Calculations on tetragonal ordered In0.25Ga0.5Sc0.25N (P-42m) with SevenNet-0 (machine-learned potential) yield a G_H of 59.82 GPa, an E_VRH of 157.8 GPa, a c11 of 187.8 GPa, a c12 of 119.2 GPa, a c13 of 121.8 GPa and a c33 of 206.8 GPa.
With r²SCAN+D3(BJ)-ATM, we obtain for α-MgCl2 a G_H of 13.27 GPa, an E_VRH of 33.29 GPa, a c11 of 76.31 GPa, a c12 of 18.96 GPa and a c13 of 7.10 GPa.